Simulation summary

Calculations on rhombohedral Pb₅SSe₂Te₂ (space group R3m) with MACE-MPA-0 (machine-learned potential) yield a heat of formation of -0.50 eV atom⁻¹.
With DFT-r2SCAN, we obtain for tetragonal NbPd₅Si (space group P4/mmm) a heat of formation of -0.51 eV atom⁻¹.
Calculations on InGaPSb (space group P3m1) with DFT-PBEsol yield a heat of formation of -0.16 eV atom⁻¹.
Calculations on CrTa4VB6 (space group P2/m) with DFT-PBEsol yield a heat of formation of -0.51 eV atom⁻¹.
Calculations on orthorhombic Zn₄SSe₃ (space group Pmn2₁) with PET-MAD-S 1.6 (machine-learned potential) yield a heat of formation of -0.90 eV atom⁻¹.
With DFT (LDA), we obtain for TiTaS2Te2 (space group P3m1) (remark: doubtful: it includes the strain energy of another functional's geometry) a heat of formation of -0.94 eV atom⁻¹.
With DFT-r2SCAN, we obtain for monoclinic LiAgBi₂Se₄ (space group P2/m) a heat of formation of -0.57 eV atom⁻¹.
Calculations on CaGe4O9 (space group C2) with DFT-PBEsol yield a heat of formation of -2.00 eV atom⁻¹.